DFT results

Boltzmann equation in r2SCAN predicts that KI₃ (potassium triiodide) in Pnma has a mean phonon Γ/ω (r2SCAN, 300 K) of 14.8 %. Boltzmann equation in r2SCAN gives Sc4Cr2O9 in P-3c1 (temperature: 300) a mean phonon Γ/ω (r2SCAN, 300 K) of 1.2 % and a fractional contribution of intermode tunnelling to κ_ph at T = 300 K from the phonon Boltzmann equation in r2SCAN of 5.08 %.